DFT results

amorphous In-Ga-Zn oxide (In:Ga:Zn = 2:1:1), O atom (neighbours Zn at 1.90 Å (which has 4 O), Zn at 1.96 Å (4 O), In at 2.15 Å (5 O), In at 2.51 Å (6 O); 2.7 Å from the defect) at an O vacancy holding one H (charge +1; as H on metal; the missing O was bonded to 3 In and 1 Zn; nearest metals In at 1.9 Å, In at 2.5 Å, Zn at 2.6 Å, In at 2.7 Å and In at 3.3 Å) | r2SCAN ΔSCF (remark: not checked against measurements; a learned potential made the glass; includes a lasting rearrangement of the glass; without the cell's charged background, about 0.2 eV higher per unit of positive charge) | core-level O 1s binding-energy shift (relative to its element's mean in the defect-free film): 0.10 eV